Computed values

InY2AlN4 (I-4) by r2SCAN => average electron effective mass 0.37 m0
CuZn6 (Fm-3m) by vdW-DF-cx => DOS near E_F (about ±0.2 eV) 0.298 states/eV per atom
zinc thioaluminate (P-42m) by PBEsol+D3 => theoretical smallest valence-to-conduction band gap at the same k-point 2.940 eV
Cd3Hg2S5 (R3m) by PET-OMAD-S+D3(BJ) (machine-learned potential) (remark: without LO-TO splitting) => highest-frequency Γ mode without LO–TO splitting 304 cm⁻¹
TiV3 (P4/nmm) by PBEsol (remark: doubtful) => e-ph resistivity at 300 K (I ∥ ab) 52.49 micro-ohm cm, c-axis electron-phonon resistivity at 300 K 139.9 micro-ohm cm, electron-phonon coupling strength λ 1.972, electron mean free path at 300 K 0.963 nm
Ca4Po3S (Pm-3m) by PBEsol => lowest ω_opt(Γ) (< 0 if imaginary) -81.84 cm⁻¹, orientationally averaged electronic relative permittivity ε_r,∞ 7.289, n_avg (long-wavelength limit, mean over directions) 2.700, signed birefringence (n_ε − n_ω) 0.000
MgCd2Zn4O7 (Cm), biaxially strained by +0.5% in the (001) plane by r2SCAN => lowest ω_opt(Γ) (< 0 if imaginary) 62.70 cm⁻¹
NiAs-type titanium arsenide by r2SCAN => e-ph resistivity at 300 K (I ∥ ab) 48.92 micro-ohm cm, c-axis electron-phonon resistivity at 300 K 21.17 micro-ohm cm, electron-phonon coupling strength λ 0.337, electron mean free path at 300 K 4.089 nm
RbFeF6 (R-3m), cell parameters taken from RbRuF6 by RS-DDH => theoretical bandgap energy 6.01 eV
CoPd3 (P4/mmm), biaxially strained by -2% in the (001) plane by PBEsol => lowest ω_opt(Γ) (< 0 if imaginary) 110.9 cm⁻¹
TiNbP2 (P-3m1) by HSE06 => heat of formation -1.13 eV/atom
Fe5Ga (Cmmm), +1.6% biaxial strain parallel to (001), zero out-of-plane strain by PBEsol (remark: without LO-TO splitting) => highest-frequency Γ mode without LO–TO splitting 302 cm⁻¹
Hf2NiAl3 (R-3m) by HSE06 (remark: without LO-TO splitting) => highest-frequency Γ mode without LO–TO splitting 483 cm⁻¹
Sr2CN2BrI (Cm) by optB86b-vdW => mean atomic volume 24.9 A^3/atom
VCrRu2 (P4/mmm) by BLYP (remark: doubtful: the cell and its end members may not have kept one structure) => energy relative to the composition-weighted average of VRu and CrRu in their Pm-3m forms -37.11 meV atom⁻¹
Mg2HgCd3S3Te3 (P31m) by r²SCAN+SOC => average electron effective mass 0.15 m0